Simulation summary

Task: estimate the DFT (r2SCAN) result for diffusion of Sn along the fcc Ir Σ5 (210)[001] symmetric tilt GB (remark: this method missed its lab check).
Answer: energy of the substitutional Sn above the most stable state of Sn there 0.00 eV, energy of the pair of substitutional Sn and a vacancy on Ir sites above the most stable state of Sn there 0.24 eV and energy of the Sn interstitial or interstitialcy above the most stable state of Sn there 1.88 eV